γ-AgI; r2SCAN+rVV10; average atomic basin volume of silver from Bader analysis 25.5 Å^3; average atomic basin volume of iodine from Bader analysis 43.6 Å^3
Ta2Nb5 [R-3m]; DFT (r2SCAN); average atomic basin volume of tantalum from Bader analysis 18.9 Å^3; average atomic basin volume of niobium from Bader analysis 17.7 Å^3
Na$_{2}$Cr$_{2}$TiTe$_{6}$ [No. 12]; r2SCAN+rVV10; average atomic basin volume of sodium from Bader analysis 10.1 Å^3; average atomic basin volume of chromium from Bader analysis 12.2 Å^3; average atomic basin volume of titanium from Bader analysis 11.1 Å^3; average atomic basin volume of tellurium from Bader analysis 41.4 Å^3
Mg$_{3}$PtSn [No. 12]; DFT (r2SCAN); average atomic basin volume of magnesium from Bader analysis 7.2 Å^3; average atomic basin volume of platinum from Bader analysis 39.4 Å^3; average atomic basin volume of tin from Bader analysis 42.7 Å^3
K$_{3}$Pu$_{3}$SnS$_{8}$ [No. 166]; r2SCAN+rVV10; average atomic basin volume of potassium from Bader analysis 21.5 Å^3; average atomic basin volume of plutonium from Bader analysis 20.5 Å^3; average atomic basin volume of tin from Bader analysis 16.2 Å^3; average atomic basin volume of sulfur from Bader analysis 32.8 Å^3
MgFe$_{2}$RuC [No. 123]; DFT (r2SCAN); average atomic basin volume of magnesium from Bader analysis 5.4 Å^3; average atomic basin volume of iron from Bader analysis 13.5 Å^3; average atomic basin volume of ruthenium from Bader analysis 19.9 Å^3; average atomic basin volume of carbon from Bader analysis 9.0 Å^3
Ba$_{3}$OsO$_{6}$ [No. 2]; DFT (r2SCAN); average atomic basin volume of barium from Bader analysis 23.8 Å^3; average atomic basin volume of osmium from Bader analysis 10.0 Å^3; average atomic basin volume of oxygen from Bader analysis 14.4 Å^3
BiSb4S8 [F-43m]; r2SCAN+rVV10; average atomic basin volume of bismuth from Bader analysis 28.0 Å^3; average atomic basin volume of antimony from Bader analysis 20.0 Å^3; average atomic basin volume of sulfur from Bader analysis 31.7 Å^3
CsLuCdTe3 [Cmcm]; r2SCAN+rVV10; average atomic basin volume of cesium from Bader analysis 39.1 Å^3; average atomic basin volume of lutetium from Bader analysis 16.2 Å^3; average atomic basin volume of cadmium from Bader analysis 21.8 Å^3; average atomic basin volume of tellurium from Bader analysis 46.5 Å^3
SrPd$_{8}$P$_{2}$ [No. 12]; DFT (r2SCAN); average atomic basin volume of strontium from Bader analysis 17.0 Å^3; average atomic basin volume of palladium from Bader analysis 16.8 Å^3; average atomic basin volume of phosphorus from Bader analysis 13.7 Å^3
SrAg$_{2}$In$_{4}$ [No. 62]; DFT (r2SCAN); average atomic basin volume of strontium from Bader analysis 19.8 Å^3; average atomic basin volume of silver from Bader analysis 23.9 Å^3; average atomic basin volume of indium from Bader analysis 25.8 Å^3
V$_{2}$CrIr$_{2}$CuAl$_{2}$ [No. 115]; DFT (r2SCAN); average atomic basin volume of vanadium from Bader analysis 9.6 Å^3; average atomic basin volume of chromium from Bader analysis 12.1 Å^3; average atomic basin volume of iridium from Bader analysis 25.4 Å^3; average atomic basin volume of copper from Bader analysis 13.3 Å^3; average atomic basin volume of aluminum from Bader analysis 5.4 Å^3
Cs$_{2}$MnO$_{4}$ [No. 62]; r2SCAN+U; average atomic basin volume of cesium from Bader analysis 34.4 Å^3; average atomic basin volume of manganese from Bader analysis 7.3 Å^3; average atomic basin volume of oxygen from Bader analysis 17.9 Å^3
PdInGa [No. 62]; DFT (r2SCAN); average atomic basin volume of palladium from Bader analysis 19.6 Å^3; average atomic basin volume of indium from Bader analysis 18.5 Å^3; average atomic basin volume of gallium from Bader analysis 15.3 Å^3
(C6H12N10)Cl2 [P-1]; r2SCAN+rVV10; average atomic basin volume of carbon from Bader analysis 7.3 Å^3; average atomic basin volume of hydrogen from Bader analysis 3.5 Å^3; average atomic basin volume of nitrogen from Bader analysis 14.2 Å^3; average atomic basin volume of chlorine from Bader analysis 34.9 Å^3
AgAlCl$_{4}$ [No. 82]; r2SCAN+rVV10; average atomic basin volume of silver from Bader analysis 23.5 Å^3; average atomic basin volume of aluminum from Bader analysis 4.5 Å^3; average atomic basin volume of chlorine from Bader analysis 32.8 Å^3